Calculations on the etch step (*N)3Si(NH2) + HCl(g) → (*N)3SiCl + NH3(g) (HCl replacing NH2) on amorphous Si3N4 surface terminated with 4.3 NH2 and 4.3 NH per nm² (scission of the 1.73 Å bond at the Si with starting Si-N bonds of 1.73, 1.73, 1.79 and 1.79 Å, in-plane cell area 1.16 nm²) with HSE06-D3(BJ)//r²SCAN+rVV10 (remark: r2SCAN+rVV10 missed its lab check on barriers; a higher saddle may lie on the way; its edge-sharing tetrahedra may be unusually reactive; one patch of a glass that a learned potential made; one site of one small amorphous model; the saddle covers only a later part of the step; the saddle covers only part of the step; the surface is metastable, as it has a lower form) yield an E_a,rev (from adsorbed products) of 0.88 eV.
With rev-vdW-DF2//r²SCAN+rVV10, we obtain for the etch step *GaF + *N + HF(g) + HF(g) → *GaF-F + *N-H + HF(g) (HF splitting its H-F bond over GaF and N, with a second HF as the proton's relay) on GaN(10-10) with each surface Ga terminated by one F and each surface N by one H (0.99 nm² surface cell) (remark: not checked against measurements; a higher saddle may lie on the way; a lower path may exist; the molecule first splits at other atoms; the saddle covers only a later part of the step; the saddle covers only part of the step) an energy barrier for the reverse reaction, starting from an intermediate of 0.99 eV.
Calculations on the reaction Si3H8(g) → Si2H5* + SiH3* (dissociative adsorption) at the two atoms of one dimer (bare Ge and bare Ge) on otherwise Cl-saturated Ge(001)(2×1) (2.56 nm² surface cell) with rev-vdW-DF2//r²SCAN+rVV10 (remark: r2SCAN+rVV10 missed its lab check on barriers; one fragment hasn't reached its own site; other bonds change too) yield a barrier for the reverse reaction of 0.09 eV.
With RPBE//r²SCAN+rVV10, we obtain for the reaction BH3(g) → BH2* + H* (dissociative adsorption) at the two atoms of one dimer (bare Si and bare Si) on clean Ge(001)-2x1, Si top layer (2.56 nm² surface cell) (remark: r2SCAN+rVV10 missed its lab check on barriers; a higher saddle may lie on the way; the saddle covers only a later part of the step; the saddle covers only part of the step) a barrier for the reverse reaction of 0.04 eV.
Calculations on the reaction BH3 → BH2* + H* (dissociative adsorption) on pristine Rh(111) surface (0.99 nm² surface cell) with RPBE//r²SCAN+rVV10 (remark: r2SCAN+rVV10 missed its lab check on barriers; a higher saddle may lie on the way; a lower path may exist; its electronic state is in doubt; other bonds change too; r2SCAN+rVV10's magnetism here may be an artefact; the saddle covers only a later part of the step; the saddle covers only part of the step) yield a barrier for the reverse reaction of 0.17 eV.
With HSE06-D3(BJ)//r²SCAN+rVV10, we obtain for the etch step (*O)3Si(OH) + HF(g) + NH3(g) → (*O)2SiF(OH) + *OH + NH3(g) (HF breaking the Si-O back bond, with NH3 as the proton's relay) on silanol-terminated alpha-cristobalite SiO2 (101) surface, 4.9 OH nm⁻², all single silanols (1.63 nm² surface cell) (remark: r2SCAN+rVV10 missed its lab check on barriers; a barrierless path may exist; a higher saddle may lie on the way; the product is barely a minimum; the saddle covers only a later part of the step; the saddle covers only part of the step) a reverse activation barrier relative to the adsorbed products of 0.01 eV.
Calculations on vacant O site near the junction of HfO2 with the (001) surface of Ge (1.2 Å into the amorphous HfO2 from interface 1, the upper (001) face of Ge against HfO2, total charge +1, reaction: H in the O vacancy → the vacancy + H on a nearby anion) with HISS (remark: one path at one site in one model; the products have a lower arrangement; not checked against measurements) yield a reverse energy barrier of 0.58 eV and a reaction energy of -0.15 eV.
Calculations on the reaction O-H* + Ti(NMe2)4 → O-Ti(NMe2)3* + HNMe2 (first ligand exchange) on AlN(10-10) surface with every top-layer Al capped by one OH and every top-layer N capped by one H (0.93 nm² surface cell) with rev-vdW-DF2//r²SCAN+rVV10 (remark: r2SCAN+rVV10 missed its lab check on barriers; a lower path may exist; other bonds change too) yield an E_a,rev (from adsorbed products) of 0.49 eV.